With ωB97M-V/C-PCM//B3LYP-D4, we obtain for aqueous-phase acidic hydrolysis of the silicon–nitrogen bond by H₃O⁺ in silicon nitride modeled as the Si(OH)₃-NHSiF₃ cluster (3 further explicit waters, etchant at 1 mol/L, associative path) (remark: this method missed its lab check; probably too high, as the hydronium must stay beside the bond; ωB97M-V's Si-N barriers are far below those from measured etch rates) a largest free energy barrier at 25 °C measured from the reactants or any preceding minimum of 75.7 kJ mol⁻¹ and a log10(k_Eyring/s⁻¹) per bond at 25 °C with 1 mol/L etchant of -0.5.

With r²SCAN-D4/SMD//B3LYP-D4, we obtain for Si-O bond breaking by H2O, with assistance from H₂SO₄, in the water-solvated Si(OH)₃-OSiH₃ cluster model of SiO₂ (3 further explicit waters, etchant at 1 mol/L, its parts already together, associative path) (remark: this method missed its lab check) a largest free energy barrier at 25 °C measured from the reactants or any preceding minimum of 70.0 kJ mol⁻¹ and a log10 of the pseudo-first-order Eyring rate constant per bond in s⁻¹ at 25 °C and 1 mol/L preassociated etchant of 0.5.

Calculations on In–N bond cleavage in In(OH)₂(H₂O)-NH₂ (a cluster model of InN) by HBr in aqueous solution (3 further explicit waters, etchant at 1 mol/L, its parts already together, a path on which the metal first binds the new group) with r²SCAN-D4/SMD//B3LYP-D4 (remark: this method missed its lab check; the metal has fewer neighbors than in many solids, so may react far more easily than its film; the metal may hold too few waters; ωB97M-V's barriers on metals are below measured ones) yield a largest free energy barrier at 25 °C measured from the reactants or any preceding minimum of 38.8 kJ mol⁻¹ and a log10 of the pseudo-first-order Eyring rate constant per bond in s⁻¹ at 25 °C and 1 mol/L preassociated etchant of 6.0.

With ωB97M-V/C-PCM//B3LYP-D4, we obtain for the SiH₂(SiH₃)-SiH₃ + ClO⁻ reaction in water (Si–Si bond oxidation, silicon cluster model) (3 further explicit waters, etchant at 1 mol/L, an alternative to the lowest path found, one-step oxidation) (remark: this method missed its lab check) a largest free energy barrier at 25 °C measured from the reactants or any preceding minimum of 58.9 kJ mol⁻¹.